DFT results

Task: estimate the r²SCAN on r²SCAN+rVV10 geometries result for a freestanding Hf₀.₅Zr₀.₅O₂ membrane with (100) faces and 6 cation layers, derived from the centrosymmetric Pbcn polymorph (indices based on a 4.9 × 5.7 × 5.2 Å unit cell, layered Hf/Zr ordering, bare surfaces) (remark: not checked against measurements; it may have no barrier to the lower form; only metastable).
Answer: γ_surf (mean of both faces) 2.04 J/m2, E − E(bulk monoclinic P21/c) 735.3 meV per cation and absolute electrostatic potential energy difference between the vacuum regions on either side of the slab 0.00 eV

Q: What does LDA on r²SCAN+rVV10 geometries give for a freestanding (001)-oriented antipolar Pbca HfO₂ thin film with a thickness of 6 cation layers (clean surfaces, biaxial strain ε = +3%, indices of the 10.0 × 5.2 × 5.0 Å bulk cell) (remark: not checked against measurements; it may have no barrier to the lower form; only metastable)?
A: The γ_surf (mean of both faces, relative to the equally strained crystal) is 1.89 J/m2, the energy difference ΔE relative to the undeformed monoclinic (P21/c) bulk crystal is 700.8 meV per cation and the absolute electrostatic potential energy difference between the vacuum regions on either side of the slab is 0.00 eV.

Q: What does PBEsol on r²SCAN+rVV10 geometries give for a free-standing La₂O₃ (101̄0) thin film of 5 cation layers (hexagonal, P-3m1) (bare slab, Miller indices for a 3.9 × 3.9 × 6.1 Å cell) (remark: not checked against measurements)?
A: The γ_surf (mean of both faces) is 1.39 J/m2, the film energy relative to the bulk hexagonal (P-3m1) phase is 414.1 meV per cation and the absolute electrostatic potential energy difference between the vacuum regions on either side of the slab is 0.03 eV.